Within AM05, V2Fe2BiAs (space group P-4m2) is found to have a highest zone-center phonon frequency of the computed cell of 346.5 cm-1. ordered Na0.75Li0.25Cl (space group Pm-3m, no. 221) was studied in PBE+D3(BJ), where its highest zone-center phonon frequency of the computed cell equals 235.6 cm-1. Within GGA-PBE, MgZnS2 (space group P-4m2) is found to have a highest zone-center phonon frequency of the computed cell of 341.4 cm-1 and an excess enthalpy over a mechanical mixture of F-43m ZnS and F-43m MgS of 11.45 meV per atom. ordered RbCl0.5Br0.5 (space group P4/mmm, no. 123) was studied in PBE+D3, where its highest zone-center phonon frequency of the computed cell equals 94.62 cm-1. ZnSnAsP (space group Cc, no. 9) was studied in GGA-PBEsol, where its highest zone-center phonon frequency of the computed cell equals 331.3 cm-1 and its excess enthalpy over a mechanical mixture of I-42d ZnSnAs2 and I-42d ZnSnP2 equals 2.026 meV per atom. Within GGA-PBEsol, lutetium orthotantalate (space group Cmmm, no. 65) is found to have a highest zone-center phonon frequency of the computed cell of 807.0 cm-1. Within SevenNet-l3i5 (machine-learned potential), K2WBr2Cl4 (space group I4/mmm, no. 139) is found to have a highest zone-center phonon frequency of the computed cell of 305.0 cm-1. Within GGA-PBEsol, La2LuAlO6 (space group C2/m) is found to have a highest zone-center phonon frequency of the computed cell of 696.6 cm-1 and a harmonic average of the effective mass of holes over crystal directions of 1.370 m_e. Ga4As2BrCl (space group Pm) was studied in r²SCAN, where its highest zone-center phonon frequency of the computed cell equals 301.3 cm-1 and its excess enthalpy over a mechanical mixture of Pmn21 Ga2AsCl and Pmn21 Ga2AsBr equals 2.519 meV per atom. zinc-blende carborundum was studied in PET-MAD-S 1.6 (machine-learned potential), where its highest zone-center phonon frequency of the computed cell equals 805.8 cm-1. M-YTaO4 (space group C2/c) was studied in GGA-PBEsol, where its highest zone-center phonon frequency of the computed cell equals 804.9 cm-1. ordered ScAl0.5Ga0.5O3 (space group Cm, no. 8) was studied in GGA-PBE, where its highest zone-center phonon frequency of the computed cell equals 743.4 cm-1 and its excess enthalpy over a mechanical mixture of Cm ScAlO3 and Cm ScGaO3 equals -7.793 meV per atom. PbB2C2 (space group I4/mcm, no. 140) was studied in SevenNet-0 (machine-learned potential), where its highest zone-center phonon frequency of the computed cell equals 1381 cm-1. Within GGA-PBEsol, ordered CuAl0.5Ga0.5S2 (space group I-4, no. 82) is found to have a highest zone-center phonon frequency of the computed cell of 431.5 cm-1 and an excess enthalpy over a mechanical mixture of I-42d CuAlS2 and I-42d CuGaS2 of 1.279 meV per atom. HfMo2Nb2C5 (space group Imm2) was studied in PET-MAD-S 1.6 (machine-learned potential), where its highest zone-center phonon frequency of the computed cell equals 638.9 cm-1. AgBF4 (space group Cmcm) was studied in GGA-PBEsol, where its highest zone-center phonon frequency of the computed cell equals 1049 cm-1. ordered Mg0.5Zn0.5SiO3 (space group Cm, no. 8) was studied in rigid-ion Morse (force field) (remark: doubtful: it relaxed to a cell whose proportions differ from the given one's by over 8%), where its highest zone-center phonon frequency of the computed cell equals 968.0 cm-1 and its excess enthalpy over a mechanical mixture of C2/m MgSiO3 and C2/m ZnSiO3 equals -20.47 meV per atom. CsHgSbS3 (space group Cmc2_1, no. 36) was studied in PET-OMat-S (machine-learned potential), where its highest zone-center phonon frequency of the computed cell equals 319.5 cm-1. Within GGA-PBE, Sr2TiSnO6 (space group Fm-3m, no. 225) is found to have a highest zone-center phonon frequency of the computed cell of 788.8 cm-1. Within MACE-MPA-0+D3(BJ) (machine-learned potential), ordered Al0.75Ga0.25BNAs (space group P-6m2, no. 187) (remark: doubtful: it relaxed to a cell whose proportions differ from the given one's by over 8%) is found to have a highest zone-center phonon frequency of the computed cell of 780.8 cm-1 and an excess enthalpy over a mechanical mixture of P-6m2 AlBNAs and P-6m2 GaBNAs of 3.922 meV per atom. Within GGA-PBEsol, AgAuRe2O8 (space group I-4) is found to have a highest zone-center phonon frequency of the computed cell of 899.4 cm-1. A 2D slab of ordered Mo0.5W0.5Te2 was studied in PET-OMat-S (machine-learned potential), where its highest zone-center phonon frequency of the computed cell equals 281.3 cm-1. Within r²SCAN, stibnite-type bismuth sulphide is found to have a highest zone-center phonon frequency of the computed cell of 305.1 cm-1. Within GFN1-xTB (tight binding), a 2D slab of ordered PtSe1.5S0.5 is found to have a highest zone-center phonon frequency of the computed cell of 284.0 cm-1.